Calculated properties

At the r2SCAN level, BaMgAgGa (R3m) (at 1.5 gigapascals) shows a density of states within about 0.2 eV of the Fermi level of 0.584 states/eV per atom and a mean Fermi velocity of 3.629 10⁵ m/s.

At the LDA level, Mn2ClI5 (Amm2) shows a density of states within about 0.2 eV of the Fermi level of 0.722 states/eV per atom, a spin polarisation near the Fermi level of 89.77 % and a largest spin moment on one atom of 3.881 μB.

According to LAK, CrRh (Pmma) ([010], [001] shear strain component = +1.8%) has a density of states within about 0.2 eV of the Fermi level of 1.043 states/eV per atom and a mean Fermi velocity of 3.505 10⁵ m/s.

At the PBEsol level, L12 TiRh3 shows a density of states within about 0.2 eV of the Fermi level of 0.920 states/eV per atom and a mean Fermi velocity of 4.056 10⁵ m/s.

At the SOGGA11 level, Co4Ni5Pt (Amm2) ([100], [001] shear strain component = +5.4%) shows a density of states within about 0.2 eV of the Fermi level of 1.166 states/eV per atom, a spin polarisation near the Fermi level of -68.92 % and a largest spin moment on one atom of 1.670 μB.

According to r2SCAN, Ti3Mo5 (P4/mmm) (under biaxial strain of +2.4% in the (110) plane, other dimensions fixed) has a density of states within about 0.2 eV of the Fermi level of 1.135 states/eV per atom, an energy relative to the unstrained cell of 22.29 meV/atom and a mean in-plane stress, positive in tension of 8.751 GPa.

At the r2SCAN level, Rb2Au6SnPb (R3m) shows a density of states within about 0.2 eV of the Fermi level of 0.117 states/eV per atom.

At the WC level, HfAu2 (I4/mmm) shows a density of states within about 0.2 eV of the Fermi level of 0.509 states/eV per atom and a mean Fermi velocity of 3.082 10⁵ m/s.

At the PBEsol level, Ta2MoCoIr2Si3 (Amm2) shows a density of states within about 0.2 eV of the Fermi level of 0.817 states/eV per atom.

At the r2SCAN level, In2GaP3 (Immm) shows a density of states within about 0.2 eV of the Fermi level of 0.514 states/eV per atom.

At the HSE06+D3(BJ) level, NbTiMoS6 (P3m1) (-2% (0001) biaxial strain) shows a density of states within about 0.2 eV of the Fermi level of 0.234 states/eV per atom, an energy relative to the unstrained cell of 12.68 meV/atom and a mean in-plane stress, positive in tension of -6.095 GPa.

At the LDA level, LaRuGeSi (P21/m) shows a density of states within about 0.2 eV of the Fermi level of 0.417 states/eV per atom.

According to LDA, CsNa2Bi (R3m) has a density of states within about 0.2 eV of the Fermi level of 0.222 states/eV per atom and a mean Fermi velocity of 1.570 10⁵ m/s.

According to HSE06, LaTeSe2O (P4/nmm) has a density of states within about 0.2 eV of the Fermi level of 0.125 states/eV per atom.

According to PBEsol, Mn3Ta5 (P4/mmm) has a density of states within about 0.2 eV of the Fermi level of 0.370 states/eV per atom.

According to optB88-vdW, Sb2O2Se (Immm) (at 1 gigapascals) has a density of states within about 0.2 eV of the Fermi level of 0.067 states/eV per atom.

According to rev-vdW-DF2+SOC, Nb3Co4Al (P4/mmm) has a density of states within about 0.2 eV of the Fermi level of 0.670 states/eV per atom.

At the r2SCAN level, Zr4Au (C2/m) shows a density of states within about 0.2 eV of the Fermi level of 1.049 states/eV per atom.

At the optB88-vdW level, WMoGeSi3 (P4mm) (+2.25% (001) biaxial strain) shows a density of states within about 0.2 eV of the Fermi level of 0.110 states/eV per atom, an energy relative to the unstrained cell of 18.56 meV/atom and a mean in-plane stress, positive in tension of 8.931 GPa.

At the SCAN level, Ni5In2Sn (I4/mmm) shows a density of states within about 0.2 eV of the Fermi level of 0.603 states/eV per atom.

According to BEEF-vdW, Zr2Nb2Ge3 (C2/m) has a density of states within about 0.2 eV of the Fermi level of 0.443 states/eV per atom.

At the rVV10 level, Ga2In2Se3Te3 (P2/m) shows a density of states within about 0.2 eV of the Fermi level of 0.362 states/eV per atom, a shear modulus (Hill average) of 15.56 GPa, a Young's modulus (Hill average) of 41.08 GPa and a Poisson's ratio (Hill average) of 0.320.

According to HSE06, YGaSnSi (P4/mmm) (+3% (110) biaxial strain) has a density of states within about 0.2 eV of the Fermi level of 0.335 states/eV per atom, an energy relative to the unstrained cell of 18.61 meV/atom and a mean in-plane stress, positive in tension of 4.347 GPa.

At the LAK level, Sr6SnSiO2 (P4/mmm) (on the lattice of Ca6SnSiO2) shows a density of states within about 0.2 eV of the Fermi level of 0.031 states/eV per atom.

At the SCAN level, PtPdGe2Si2 (R-3m) shows a density of states within about 0.2 eV of the Fermi level of 0.333 states/eV per atom.

At the r2SCAN level, LaGa2 (P6/mmm) (-2.4% biaxial strain in the (11-20) plane) shows a density of states within about 0.2 eV of the Fermi level of 0.452 states/eV per atom, a mean Fermi velocity of 5.208 10⁵ m/s, an energy relative to the unstrained cell of 15.09 meV/atom and a mean in-plane stress, positive in tension of -4.279 GPa.

According to PBEsol, WCoNi2 (I4/mmm) (remark: doubtful: the average over energy may be far from the value at the Fermi level itself, and can even change the other way) has a density of states within about 0.2 eV of the Fermi level of 0.786 states/eV per atom.

According to HSE06, CrSn4C5 (P3m1) has a density of states within about 0.2 eV of the Fermi level of 0.054 states/eV per atom, a spin polarisation near the Fermi level of 89.47 % and a largest spin moment on one atom of 2.510 μB.

According to PBEsol, Fe2Pt5Ni3 (C2/m) has a density of states within about 0.2 eV of the Fermi level of 0.983 states/eV per atom, a spin polarisation near the Fermi level of -38.26 % and a largest spin moment on one atom of 3.001 μB.

At the rev-vdW-DF2 level, L10 TiAl shows a density of states within about 0.2 eV of the Fermi level of 0.913 states/eV per atom, a mean Fermi velocity of 3.657 10⁵ m/s, a shear modulus (Hill average) of 68.06 GPa, a Young's modulus (Hill average) of 171.0 GPa, an elastic constant C11 of 198.9 GPa and an elastic constant C12 of 63.77 GPa. Measurements on TiAl (γ, P4/mmm) find a shear modulus of 70.1 GPa and a Young's modulus of 185 GPa (298 K).

According to LDA, Mg2TiAu2Ga2 (R-3m) has a density of states within about 0.2 eV of the Fermi level of 0.535 states/eV per atom.

According to PBEsol, BaNiPb3 (I4mm) has a density of states within about 0.2 eV of the Fermi level of 0.388 states/eV per atom.